Computed values

According to AM05, SnCuY3SeS6 (P1) (dopants close together) (remark: doubtful: it includes the strain energy of another functional's geometry) has an energy of the pair relative to the two isolated defects of -0.157 eV.

At the SCAN0 level, Cs4In2SeCl9 (I4/mmm) (middle pair) (remark: doubtful: it includes the strain energy of another functional's geometry) shows an energy of the pair relative to the two isolated defects of -0.030 eV.

According to HSE06 hybrid DFT, Cu4Zn2Si2TeSe7 (P1) (close pair) (remark: doubtful: the reference from which the result counts may be unsound) has an energy of the pair relative to the two isolated defects of 0.145 eV.

According to PBEsol+D3(BJ), Zn4K2SrRb5Ge4 (Cm) (well-separated dopants) (remark: doubtful: it includes the strain energy of another functional's geometry) has an energy of the pair relative to the two isolated defects of -0.049 eV.